DFT results

compound	case	method	result
monoclinic hafnium dioxide	$\mathrm{H_{i}}$–$\mathrm{H_{i}}$, charge 0, C1 symmetry, local vibrational mode: the highest of 4, mainly a stretch of H-H	r2SCAN meta-GGA	harmonic wavenumber 4283 cm-1; harmonic wavenumber (D in place of H at both of the defect's H) 3030 cm-1
zinc-blende ZnTe	$\mathrm{N_{Te}}$–$\mathrm{H_{i}}$, charge 0, C3v symmetry, local vibrational mode: the 2nd highest of 5, a bend or wag of H across its bond to N, 2-fold degenerate	r2SCAN meta-GGA	harmonic wavenumber 857 cm-1; harmonic wavenumber (64-site cell, one k-point) 866 cm-1; harmonic wavenumber (D in place of the defect's H) 643 cm-1; harmonic wavenumber (¹⁵N in place of ¹⁴N at the defect's N) 855 cm-1